Simulation summary

Crystal	Space group	Theory	Result
UNi4Al	F-43m, no. 216	DFT (r2SCAN)	elastic constant (C11) 249 GPa; elastic constant (C12) 137 GPa; elastic constant (C44) 82.0 GPa
Ni2IrSi	Fmmm, no. 69	DFT (r2SCAN)	elastic constant (C11) 374 GPa; elastic constant (C12) 201 GPa; elastic constant (C13) 187 GPa; elastic constant (C22) 386 GPa; elastic constant (C23) 201 GPa; elastic constant (C33) 366 GPa
K4Nb2Si8O23	P-1, no. 2	DFT (r2SCAN)	elastic constant (C24) -0.6 GPa; elastic constant (C25) 0.7 GPa; elastic constant (C26) -14.1 GPa; elastic constant (C34) 1.3 GPa; elastic constant (C35) -4.5 GPa; elastic constant (C36) -2.0 GPa
ZrMnSi	Pnma, no. 62	DFT (r2SCAN)	elastic constant (C44) 113 GPa; elastic constant (C55) 103 GPa; elastic constant (C66) 124 GPa
Ni2CoMn3(PO4)6	P1, no. 1	r2SCAN+U	elastic constant (C45) 1.4 GPa; elastic constant (C46) -5.3 GPa; elastic constant (C56) 18.1 GPa
La4YIn	P21/m, no. 11	DFT (r2SCAN)	elastic constant (C44) 17.4 GPa; elastic constant (C55) 17.1 GPa; elastic constant (C66) 19.4 GPa; elastic constant (C15) -6.8 GPa; elastic constant (C25) 3.8 GPa; elastic constant (C35) 0.4 GPa
SrCu3S3	R-3, no. 148	DFT (r2SCAN)	elastic constant (C11) 116 GPa; elastic constant (C12) 55.4 GPa; elastic constant (C13) 40.4 GPa; elastic constant (C33) 107 GPa; elastic constant (C44) 25.1 GPa; elastic constant (C14) 0.5 GPa
FeRuTe4	P2/m, no. 10	DFT (r2SCAN)	elastic constant (C46) 5.2 GPa